{"formula": "Mo2V2S3Te5", "sg": "P3m1", "case": "neutral V-on-Te antisite (site 5 of 5), 36-atom cell, from the pure elements", "xc": "SOGGA", "remark": "doubtful: it includes the strain energy of another functional's geometry", "formation energy [eV]": 2.06}
{"formula": "Mg4Pd3", "sg": "R-3, rhombohedral", "case": "neutral hydrogen at an interstitial site (H_i), 28-atom supercell", "xc": "PBEsol", "density of states within about 0.4 eV of the Fermi level [states/eV per atom]": 0.360}
{"formula": "Sr2PdIn2", "case": "(001)-oriented film, film thickness ~11 Å, plane indexed on the ordered lattice", "xc": "HSE06", "work function [eV]": 3.15}
{"formula": "Al2SiTe", "sg": "I-42d, tetragonal", "xc": "HSE06", "shear modulus (Hill average) [GPa]": 33.07, "Young's modulus (Hill average) [GPa]": 83.49, "elastic constant C11 [GPa]": 88.62, "elastic constant C12 [GPa]": 43.27, "elastic constant C13 [GPa]": 42.57, "elastic constant C33 [GPa]": 93.04}
{"formula": "CaAuGa", "sg": "C2/m, monoclinic", "case": "(001) face, 10.7 Å slab", "xc": "HSE06", "remark": "doubtful: it includes the strain energy of another functional's geometry", "surface energy [J/m2]": 0.60}
{"formula": "Pd2AuSi4", "sg": "R-3m, rhombohedral", "case": "(11-20) face, 9.7 Å slab", "xc": "r²SCAN", "density of states within about 0.2 eV of the Fermi level [states/eV per atom]": 0.340}
{"formula": "VTaO4", "sg": "C2/m", "case": "neutral V vacancy, 36-atom cell", "xc": "HSE06", "mean outward shift of the defect site's first shell of neighbours [Å]": 0.162, "largest shift of a host atom [Å]": 0.284}
{"formula": "tetragonal indium(II) telluride", "sg": "I4/mcm, tetragonal", "case": "substitutional tin on the indium site (SnIn) (4-fold site), substituted fraction x = 1/16", "xc": "PET-OMat-S (machine-learned potential)", "substitution energy [eV]": 0.57}
{"formula": "LaIrGe", "sg": "P6_3/mmc, hexagonal", "xc": "PBEsol", "formation energy [eV/atom]": -0.80}
{"formula": "BaAg2HfSe4", "sg": "I222, orthorhombic", "xc": "LDA", "calculated band gap [eV]": 0.59}
{"formula": "Fe2Ge", "sg": "P-62m, hexagonal", "case": "(10-10) face, 17.1 Å slab", "xc": "r²SCAN", "mean distance to the nearest neighbour [Å]": 2.428, "distance between the film's outermost nuclei [Å]": 15.88, "shortest distance between two atoms [Å]": 2.331}
{"formula": "In3Se4", "sg": "C2/m, monoclinic", "case": "(110) face, 11.4 Å slab", "xc": "PBEsol", "density of states within about 0.2 eV of the Fermi level [states/eV per atom]": 0.238}
{"formula": "SrRuIrSi2", "sg": "I-4m2, tetragonal", "case": "(100) face, 12.5 Å slab", "xc": "HSE06", "work function [eV]": 3.92}
{"formula": "Al2BP2As", "sg": "P3m1, trigonal", "case": "(11-20) face, 7.4 Å slab", "xc": "TPSS", "electron affinity [eV]": 4.36}
{"formula": "Hf6Fe5Ni", "sg": "Immm", "case": "neutral Fe vacancy (site 2 of 3), 24-atom cell", "xc": "PBEsol", "density of states within about 0.4 eV of the Fermi level [states/eV per atom]": 0.662}
{"formula": "Ra2PbTeO6", "sg": "Fm-3m, cubic", "case": "(110) face, 9.2 Å slab", "xc": "r²SCAN", "electron affinity [eV]": 3.58}
{"formula": "ScNiAlN", "sg": "P4/nmm", "case": "(101) surface, 9.4 Å film", "xc": "HSE06", "calculated band gap [eV]": 0.00}
{"formula": "PtAuAg2", "sg": "Pmm2", "case": "neutral Ag vacancy (next to 6 Ag, 4 Au and 2 Pt), 32-atom cell", "xc": "vdW-DF3-opt2", "density of states within about 0.4 eV of the Fermi level [states/eV per atom]": 0.406}
{"formula": "Mn3Ru3ZnP4", "sg": "P-6m2, hexagonal", "case": "substitutional boron on the phosphorus site (BP) (9-fold site), substituted fraction x = 1/12", "xc": "HSE06", "net spin moment of the cell [μB]": 31, "largest spin moment on one atom [μB]": 3.678}
{"formula": "WSi", "sg": "P4/nmm", "case": "As substituting for Si, 1 in 16", "xc": "PBEsol", "density of states within about 0.4 eV of the Fermi level [states/eV per atom]": 0.288}
{"formula": "Cs2InCl5", "sg": "I4mm, tetragonal", "xc": "r²SCAN", "mean electron effective mass [m_e]": 0.67}
{"formula": "Cu2CdSnS2Se2", "sg": "Fmm2, orthorhombic", "case": "substitutional iodine on the selenium site (ISe), substituted fraction x = 1/8", "xc": "PET-OMat-S (machine-learned potential)", "substitution energy [eV]": 0.66}
{"formula": "ScIrGa2", "sg": "P21/m", "xc": "WC", "remark": "doubtful: it includes the strain energy of another functional's geometry", "formation energy [eV/atom]": -0.74}
{"formula": "ZrNiAuAl", "case": "(10-10)-oriented film, thickness ≈ 11 Å", "xc": "PBEsol", "calculated band gap [eV]": 0.00}